- YBiCu2O4 [P-6m2], 2 + 2 superlattice: r2SCAN hole effective mass (harmonic mean over directions) 2.602 m_0, median of the optical transition energies 5.541 eV
- LaAu2Zn2 [I4/mmm], uniaxial strain ε = +1.5% along [001]: HISS+SOC calculated band-gap energy 0.0 eV
- rutile ruthenium dioxide: r2SCAN lattice parameter a 4.480 Å, unit cell dimension c 3.107 Å, calculated density 7.088 g/cm3, average nearest-neighbor distance 1.934 Å, minimum first-shell distance around Ru 1.934 Å, first-shell Ru bond distance (max.) 1.984 Å; vs observed: a = 4.51, c = 3.11 Å (tetragonal), density 6.97 g/cm³ (rutile)
- Ca2AgPt3 [R-3m]: PBEsol (remark: without LO-TO splitting) top zone-centre optical mode 240 cm^-1